Computed values

Compound & Space group & System & Functional & Remark & Substitution energy E_sub [eV] \\
\hline
Ru3Rh2CoAl6 & C2/m, #12 & Ru-site Pt (PtRu) (site 1 of 2), 1 in every 6 substituted & DFT-HSE06 & - & -1.1 \\
chrome carbide & Cmcm, #63 & Cr-site Sn (SnCr) (site 1 of 2), 1 in every 18 substituted & DFT-PBEsol & - & 5.2 \\
RuIr & I41/amd & Ni substituting for Ir, 1 in 16 & PET-OMat-S (machine-learned potential) & - & 0.5 \\
Sr2Pd4PSb3 & P-4m2, #115 & P-site S (SP), 1 in every 4 substituted & PET-OMat-S (machine-learned potential) & - & -0.1 \\
Mg9Si5 & P6_3/m, #176 & Mg-site Cd (CdMg) (4-fold site), 1 in every 18 substituted & DFT-PBEsol & - & 0.4 \\
ThSi2-type yttrium disilicide & - & Si-site Sb (SbSi), 1 in every 36 substituted & vdW-DF-cx & doubtful: it includes the strain energy of another functional's geometry & 1.2 \\
cubic zirconium vanadate & Pa-3, #205 & Zr-site Pd (Pd_{Zr}), 1 in every 4 substituted & DFT-PBEsol & - & 10.4 \\
rhombohedral Ba2BiTaO6 & - & Ta-site Re (ReTa), 1 in every 4 substituted & DFT-HSE06 & doubtful: it includes the strain energy of another functional's geometry & 6.1 \\